Calculated properties

* Σ3 coincidence site lattice (CSL) boundary on the (111) plane of Mo: LDA (Quantum ESPRESSO, on a learned potential's structure) grain-boundary energy γGB 2.049 J m⁻²